Ti3Ni2Pd2P4 in Pm | r2SCAN meta-GGA | average Bader charge of Ti 1.52 e | average Bader charge of Ni -0.09 e | average Bader charge of Pd -0.38 e | average Bader charge of P -0.90 e
monoclinic TiNbSe4 in C2/m, no. 12 | r2SCAN+rVV10 | elastic stiffness C11 46.0 GPa | elastic stiffness C12 20.0 GPa | elastic stiffness C13 24.9 GPa | elastic stiffness C22 137 GPa | elastic stiffness C23 21.3 GPa | elastic stiffness C33 109 GPa
hexagonal Ni2SnGe in P-6m2, no. 187 | r2SCAN meta-GGA | EFG V_zz (Ge) 5.20 ×10²¹ V/m² | EFG asymmetry (Ge) 0.00 | absolute value of the nuclear quadrupole coupling constant of germanium 24.6 MHz | highest Ge NQR frequency 4.11 MHz
CsCl-type AgCd | r2SCAN meta-GGA | average Bader charge of Ag -0.24 e | average Bader charge of Cd 0.24 e
tetragonal BaEu2Ti2O7 in I4/mmm, no. 139 | HSE06 hybrid DFT | theoretical E_g^dir 0.73 eV
monoclinic CaMoF6 in C2/m, no. 12 | r2SCAN+U | Mo 4d electron count per atom (filled states) 3.4 | band center ε_4d − E_VBM of occupied Mo states -3.77 eV | F 2p electron count per atom (filled states) 5.6 | band center ε_2p − E_VBM of occupied F states -4.11 eV
Ba2CuGeSi2 in Fmmm | r2SCAN meta-GGA | average Bader volume of Ba 27.8 Å^3 | average Bader volume of Cu 20.3 Å^3 | average Bader volume of Ge 27.7 Å^3 | average Bader volume of Si 25.4 Å^3
monoclinic La4AuTe2Se in P2/m, no. 10 | r2SCAN+rVV10 | Re(ε) at 633 nm -0.32 | ε″(633 nm) 4.9
InAl3N4 in Cm | r2SCAN + spin-orbit coupling | spin splitting of the valence band 0.00 meV | conduction-band spin splitting 0.00 meV
monoclinic Mg3BiSb in P21/m, no. 11 | r2SCAN+rVV10 | m_e* along b 0.14 m_e | electron effective mass along the a axis 0.73 m_e | effective electron mass along c* 1.5 m_e
Rb3Mn2Cl2F5 in I4/mmm | r2SCAN+U | largest on-site spin moment (sphere-integrated) 4.21 Bohr magnetons
trigonal Ti10Ga6C in P-31m, no. 162 | r2SCAN meta-GGA | electronic DOS at the Fermi energy 0.70 per eV per atom